DFT results

Formula & Case & Functional & Remark & Ionization potential [eV] \\
\hline
PtSnO4 & neutral O vacancy (V(O)) (next to 1 Pt and 2 Sn) in a sheet, 36-atom supercell & MS-B86bl & doubtful & 6.81 \\